r2SCAN meta-GGA gives Y$_{2}$ZrRu in Imm2 a reflectance (450 nm) of 50 %, a reflectance (550 nm) of 51 %, a reflectance (633 nm) of 52 % and a reflectance (650 nm) of 53 %.

r2SCAN meta-GGA gives SrAu in Cmcm a formation energy of -0.82 eV per atom.

r2SCAN meta-GGA predicts that La$_{3}$Pt$_{4}$Al$_{2}$ in C2/m has a width of hyperbolic range of 0.00 eV and a mean interband ε2 from 800 to 2500 nm of 37.

r2SCAN meta-GGA gives PdPt3Zn4 in I4/mmm an interband ε2 (0.5 eV) of 24, an interband ε2 (0.75 eV) of 17, an interband ε2 (1 eV) of 15, an interband ε2 (1.25 eV) of 13, an interband ε2 (1.5 eV) of 13 and an interband ε2 (2 eV) of 13.